Compound; Space group; System; Functional; Remark; Formation energy [eV/atom]
Co₂NiGa₃; P4/mmm; -; r2SCAN meta-GGA; -; -0.25
Re4Fe2PtNi3; P4mm; -; r2SCAN-L; doubtful: it includes the strain energy of another functional's geometry; 0.13
CsAs₄N₃O₆; P6/mmm; -; DFT-LDA; -; -1.12
ordered Mn₂FeAl₀.₅Ga₀.₅; Pmmm; -; PET-OMat-S (machine-learned potential); -; -0.11
In₂BiSb; P4̄m2; -; rSCAN; doubtful: it includes the strain energy of another functional's geometry; -0.16
ScAuGa; P6̄m2; -; MACE-MPA-0 (machine-learned potential); -; -0.73
BaCu2AlS4; I-42m; -; SevenNet-0 (machine-learned potential); -; -0.96
TiCo5Pt4; P4/mmm; -; TM; doubtful: it includes the strain energy of another functional's geometry; -0.06
KIrS2; P-3m1; -; TM; -; -0.76
MgHfO₃; P4mm; -; DFT-LDA; doubtful: it includes the strain energy of another functional's geometry; -3.14
BaSrMgH₆; P3m1; -; LAK; -; -0.55
Ca₂Se₃; P1̄; -; rMS-RPBEl; -; -1.47
ZrAuSb; Pnma; -; MS-PBEl; -; -0.55
SrGeS3; Pm-3m; -; DFT-LDA; -; -0.94
WSnSeS₃; -; atomically thin sheet; DFT (PBEsol); -; -0.32
CrPd₅Te; P4/mmm; -; DFT (PBEsol); -; -0.15